## TmTe3 in Cmcm
r²SCAN+rVV10 results
modulus of elasticity in shear: 24.7 GPa
E: 63.1 GPa
Poisson's ratio (μ): 0.28
ρ_calc: 7.83 g cm⁻³
incompressibility K: 42.1 GPa
universal anisotropy index (5G_V/G_R + K_V/K_R − 6): 2.2

## FeLa4Sn8 in Pmm2
r2SCAN results
remark: metallic, and in good metals electrons carry most of the heat
ratio of bulk to shear moduli (K/G): 1.65
longitudinal acoustic velocity: 3.78 km/s
shear-wave speed c_s: 2.19 km/s
mean sound speed: 2.43 km/s
T_Debye: 237 K
κ_min: 0.49 W/(m·K)

## Rh2Pt9Ag in P4/mmm
r2SCAN results
Pt–Pt nearest-neighbor distance: 2.75 Å
nearest-neighbour Rh–Pt distance: 2.75 Å
nearest-neighbour Pt–Ag distance: 2.78 Å

## AlGeNi6 in P4/mmm
r2SCAN results
unscreened plasma frequency: 2.76 eV
Fermi-surface rms average of v_F: 2.15 ×10⁵ m/s
ρ_0λ product: 16.9 ×10⁻¹⁶ Ω m²
minimum plasma energy ħω_p: 2.67 eV
largest principal value of ω_p: 2.80 eV
resistivity–mean free path product along the best axis: 16.4 ×10⁻¹⁶ Ω m²

## LiSbSr in Pnma, Sb-121 Moessbauer spectrometry
r²SCAN+rVV10 results
δ(Sb) relative to InSb: 1.75 mm/s
antimony nuclear quadrupole coupling e²Qq: -1.84 mm/s
principal component of the electric field gradient at the antimony site: 4.20 ×10²¹ V/m²
Sb-site field-gradient asymmetry parameter: 0.32

## ordered Ba0.5Sr0.25Ca0.25 in Cmmm
r2SCAN results
mean net atomic charge of Ba from Bader analysis: 0.36 e
mean net atomic charge of Sr from Bader analysis: -0.25 e
mean net atomic charge of Ca from Bader analysis: -0.47 e

## Li2CoCrS4 in C2/m
r2SCAN results
VB1–VB2 splitting in the spin channel of the VBM: 0.01 eV

## Li4B9S9 in P-1
r2SCAN results
hole effective mass at 11° from [111]: 1.6 m_e
hole effective mass at 6° from [01−1]: 5.1 m_e
hole effective mass at 12° from [1−1−1]: 15 m_e

## CaO11P4 in P2_1/c
r2SCAN results
principal component of the electric field gradient at the calcium site: -1.64 ×10²¹ V/m²
Ca-site field-gradient asymmetry parameter: 0.32
absolute value of the nuclear quadrupole coupling constant of calcium: 1.62 MHz
highest-frequency Ca NQR line: 0.343 MHz

## calcium pyrophosphate in C2/m
r2SCAN results
K_0: 99 GPa

## CsCuF6Sc in Imma
r²SCAN shifted to the HSE06 gap results
photon energy at which the direct absorption coefficient reaches 1 μm⁻¹: 4.68 eV
calculated E_onset − E_g: 0.09 eV
photon energy at which the direct absorption coefficient reaches 10 μm⁻¹: 6.23 eV
direct absorption coefficient at 589 nm: 0.00 per μm
η_max of an ideal 0.5 μm thick solar cell (direct transitions only): 0.0 %

## Au3Sr in Pnma
r2SCAN results
free-carrier plasma energy without interband screening: 4.27 eV
lowest principal unscreened plasma frequency: 3.55 eV
Q_LSP (−ε′/ε″) at 633 nm: 0.40
α_s (opaque sample): 41 %
VLT (10 nm film): 39 %
width of the hyperbolic region: 0.00 eV